At the optB88-vdW//r2SCAN+rVV10 level, the reaction O-[C3H9Si]* + Si2Cl6 → O-Si(SiCl3)Cl2* + [C3H9Si]Cl at a full inhibitor layer of (dimethylamino)trimethylsilane (bound by SiMe3(NMe2) + H* → SiC3H9* + C2H7N; 0.7 per nm²) on methylated amorphous SiO2 with 2.8 Si-CH3/nm² and 1.4 OH/nm² (model of SiOCH) (1.45 nm² periodic slab model) (remark: not checked against measurements; one patch of a glass that a learned potential made; the slab may have a lower form) shows a reaction energy from the separated reactants to the adsorbed products of -0.79 eV and a net reaction energy with reactants and products at infinite separation of -0.39 eV. According to HSE06 on r2SCAN geometries, the 96 O atoms in amorphous InGaZnO4 with a low mass density of 4.75 g cm⁻³ (no defects, quench #2) (remark: such values missed their lab check; a learned potential made the glass) has a mean absolute C_Q(¹⁷O) (all sites) of 4.52 MHz, a mean absolute ¹⁷O quadrupolar coupling constant C_Q over the 73 sites coordinated by 3 metal atoms of 5.07 MHz and a mean absolute ¹⁷O quadrupolar coupling constant C_Q over the 23 sites coordinated by 4 metal atoms of 2.77 MHz.